Calculated properties

Calculations on Sr2NiCuSb2 [P-6m2] with HISS yield a mean density of states in a window of roughly ±0.2 eV centred on E_F of 0.199 states/eV per atom, a Hill-averaged shear modulus G_H of 28.86 GPa, a Hill Young's modulus E_H of 73.99 GPa, an elastic constant C11 of 110.5 GPa, an elastic constant C12 of 63.20 GPa and an elastic constant C13 of 24.91 GPa.

With AM05, we obtain for CaTaN2 [R-3m] a mean density of states in a window of roughly ±0.2 eV centred on E_F of 0.318 states/eV per atom and an average Fermi velocity of 6.013 10⁵ m/s.

Calculations on Nb3RuCN2 [Immm] with optB86b-vdW yield a mean density of states in a window of roughly ±0.2 eV centred on E_F of 0.602 states/eV per atom.

Calculations on HgZnSn2Bi4 [I-4] with GGA-PBEsol yield a mean density of states in a window of roughly ±0.2 eV centred on E_F of 0.141 states/eV per atom.

Calculations on V2MoTe6 [C2/m] (uniaxial strain ∥ [010]: -2.25%, transverse dimensions constant) with r²SCAN yield a mean density of states in a window of roughly ±0.2 eV centred on E_F of 0.376 states/eV per atom.

With r²SCAN, we obtain for Ni2Te [Cmcm] ((010) plane strained biaxially by +1.5%) a mean density of states in a window of roughly ±0.2 eV centred on E_F of 1.071 states/eV per atom.

Calculations on LaTiBN [P4/nmm] with r2SCAN+SOC yield a mean density of states in a window of roughly ±0.2 eV centred on E_F of 0.486 states/eV per atom, a maximum local spin moment of 1.027 μB and a highest atom-resolved orbital moment m_L in absolute value of 0.011 μB.

Calculations on CaLa2SiN [P4/mmm] with GGA-PBEsol yield a mean density of states in a window of roughly ±0.2 eV centred on E_F of 0.449 states/eV per atom, a Hill-averaged shear modulus G_H of 48.03 GPa, a Hill Young's modulus E_H of 119.0 GPa, an elastic constant C11 of 167.0 GPa, an elastic constant C12 of 35.52 GPa and an elastic constant C13 of 35.84 GPa.

Calculations on CuZr2 [C2/m] with r²SCAN yield a mean density of states in a window of roughly ±0.2 eV centred on E_F of 0.934 states/eV per atom.

With r2SCAN+SOC, we obtain for WPt5 [P-62m] (pressure: 3 GPa) a mean density of states in a window of roughly ±0.2 eV centred on E_F of 0.986 states/eV per atom.

With r2SCAN+D3(BJ)-ATM, we obtain for SrAu2Zn [R-3m] (on the lattice of SrRh2Zn) a mean density of states in a window of roughly ±0.2 eV centred on E_F of 0.369 states/eV per atom and an average Fermi velocity of 8.249 10⁵ m/s.

Calculations on ZrAgGa2 [P4/mmm] with GGA-PBEsol yield a mean density of states in a window of roughly ±0.2 eV centred on E_F of 0.354 states/eV per atom and an average Fermi velocity of 6.311 10⁵ m/s.